Computed values

Formula; System; Method; Density of states within about 0.2 eV of the Fermi energy [states/eV per atom]; Maximum site-projected spin moment [μ_B]; Largest absolute orbital contribution to an atom's magnetic moment [μ_B]
Fe4Zn3; thin (001)-oriented layer, about 10 Å thick ({100} on the underlying cubic axes), with Hg for the outermost Zn; PBEsol+SOC; 0.895; 2.350; 0.056